First-principles data

r²SCAN predicts that an O vacancy holding two H in amorphous In-Zn oxide (In:Zn = 1:3) (Fermi level at the conduction band minimum, against ½O2 and ½H2) (remark: a learned potential made the glass; not checked against measurements) has a σ of the defect formation energy E^f over all sampled sites for q = +2 of 0.42 eV and a σ of the defect formation energy E^f over all sampled sites for q = 0 of 0.29 eV.
HSE06 (relaxed in HSE06) gives H interstitial in amorphous In-Zn-O (In:Zn = 5:1) (Fermi level at the conduction band edge, relative to ½H2) (remark: a learned potential made the glass; not checked against measurements) a σ of the defect formation energy E^f over all sampled sites for q = +1 of 0.26 eV and a standard deviation of E_form across sites for q = -1 (only the hydride included at q = -1) of 0.36 eV.
HSE predicts that interstitial H in amorphous InGaZnO4 of low density (5.53 g/cm³) (Fermi level at the conduction band minimum, against ½H2) (remark: a learned potential made the glass; not checked against measurements; some of its traps are shallow in r2SCAN, and may ionise in a larger cell) has a σ of the defect formation energy E^f over all sampled sites for q = -1 of 0.37 eV.
HISS gives H interstitial in amorphous In-Ga-Zn-O (In:Ga:Zn = 2:2:1) (Fermi level at the conduction band edge, relative to ½H2) (remark: a learned potential made the glass; not checked against measurements; some of its traps are shallow in r2SCAN, and may ionise in a larger cell) a σ of the defect formation energy E^f over all sampled sites for q = -1 of 0.47 eV.
HISS predicts that F on O's site in amorphous In-Ga-Zn oxide (In:Ga:Zn = 3:2:1) (Fermi level at the conduction band minimum, against ½F2 and ½O2) (remark: a learned potential made the glass; not checked against measurements; some of its traps are shallow in r2SCAN, and may ionise in a larger cell) has a σ of the defect formation energy E^f over all sampled sites for q = -1 of 0.60 eV.
HSE predicts that F interstitial in amorphous In-Ga-Zn-O (In:Ga:Zn = 2:1:1) (Fermi level at the conduction band edge, relative to ½F2) (remark: a learned potential made the glass; not checked against measurements) has a σ of the defect formation energy E^f over all sampled sites for q = -1 of 0.19 eV.
HSE06 (relaxed in HSE06) gives O vacancy in amorphous In–Ga–O with a cation ratio In:Ga of 2:1 (Fermi level at the conduction band edge, relative to ½O2) (remark: a learned potential made the glass; not checked against measurements; some of its traps are shallow in r2SCAN, and may ionise in a larger cell) a σ of the defect formation energy E^f over all sampled sites for q = 0 of 0.45 eV.
HSE06 (relaxed in HSE06) gives interstitial Cl in amorphous In-Ga-Zn oxide (In:Ga:Zn = 2:3:1) (Fermi level at the conduction band minimum, against ½Cl2) (remark: a learned potential made the glass; not checked against measurements) a σ of the defect formation energy E^f over all sampled sites for q = -1 of 0.47 eV.
r²SCAN predicts that interstitial Cl in amorphous In-Zn oxide (In:Zn = 1:2) (Fermi level at the conduction band minimum, against ½Cl2) (remark: a learned potential made the glass; not checked against measurements) has a σ of the defect formation energy E^f over all sampled sites for q = -1 of 0.25 eV.
DD-PBE0 gives the Cl dopant at the O site of amorphous In-Ga-O with cation ratio In:Ga = 1:2 (Fermi energy set to the CBM, with respect to ½Cl2 and ½O2) (remark: a learned potential made the glass; not checked against measurements) a σ of the defect formation energy E^f over all sampled sites for q = +1 of 0.73 eV.
HSE gives an O vacancy holding two H in amorphous In-Ga-Zn oxide (In:Ga:Zn = 10:1:1) (Fermi level at the conduction band minimum, against ½O2 and ½H2) (remark: a learned potential made the glass; not checked against measurements) a σ of the defect formation energy E^f over all sampled sites for q = +2 of 0.46 eV and a σ of the defect formation energy E^f over all sampled sites for q = 0 of 0.39 eV.
HSE06 (relaxed in HSE06) gives nitrogen substituting for oxygen in amorphous indium gallium zinc oxide (In:Ga:Zn = 4:1:1) (Fermi energy set to the CBM, with respect to ½N2 and ½O2) (remark: a learned potential made the glass; not checked against measurements, and a related check on crystals missed) a σ of the defect formation energy E^f over all sampled sites for q = 0 of 0.20 eV and a σ of the defect formation energy E^f over all sampled sites for q = -1 of 0.24 eV.
HISS predicts that the fluorine-on-oxygen substitutional defect in In2O3 (amorphous) (Fermi energy set to the CBM, with respect to ½F2 and ½O2) (remark: a learned potential made the glass; not checked against measurements; the sites that gave a value needn't be typical; some sites trap no further electrons; some of its traps are shallow in r2SCAN, and may ionise in a larger cell) has a σ of the defect formation energy E^f over all sampled sites for q = -1 of 0.85 eV.
HSE06 (relaxed in HSE06) predicts that Cl on O's site in amorphous In-Zn oxide (In:Zn = 2:1) (Fermi level at the conduction band minimum, against ½Cl2 and ½O2) (remark: a learned potential made the glass; not checked against measurements; the sites that gave a value needn't be typical; some sites trap no further electrons; some of its traps are shallow in r2SCAN, and may ionise in a larger cell) has a σ of the defect formation energy E^f over all sampled sites for q = -1 of 0.75 eV.
DD-PBE0 gives oxygen vacancy in amorphous indium–gallium–zinc oxide (In:Ga:Zn atomic ratio 1:1:2) (Fermi level at the conduction band edge, relative to ½O2) (remark: a learned potential made the glass; not checked against measurements; some of its traps are shallow in r2SCAN, and may ionise in a larger cell) a σ of the defect formation energy E^f over all sampled sites for q = 0 of 0.42 eV.
HISS predicts that one H substituting for O in amorphous In-Ga-Zn oxide (In:Ga:Zn = 2:1:2) (Fermi energy set to the CBM, with respect to ½O2 and ½H2) (remark: a learned potential made the glass; not checked against measurements; some of its traps are shallow in r2SCAN, and may ionise in a larger cell) has a σ of the defect formation energy E^f over all sampled sites for q = -1 of 0.53 eV.